First-principles data

crystal, symmetry, case, observed, functional, workfunction [eV]
NiSi2, Fm-3m, "(110) surface, 17.3 Å film", NiSi2 (Fm-3m): work function = 5.03 eV, DFT (r2SCAN), 4.69
D022 TiAl₃(100) surface, -, 9.5 Å film, -, DFT-PBEsol, 4.40
B₃P₂Sb(112̄0) surface, P3m1, 10.2 Å film, -, DFT (LDA), 4.81
NbPS(001) surface, Immm, 17.8 Å film, -, DFT-PBEsol, 5.09
δ-WN(112̄0) surface, P6̄m2, 10.0 Å film, WN (phase not stated): work function = 5 eV, DFT-PBEsol, 4.56
ScInN₂(112̄0) surface, R3̄m, 4.9 Å film, -, DFT-PBE, 3.97
ZrTiSi₂(010) surface, Pmc2₁, 10.4 Å film, -, DFT-PBE, 3.75
CrTiHfN3, Imm2, "(010) surface, 8.6 Å film", -, DFT (r2SCAN), 2.77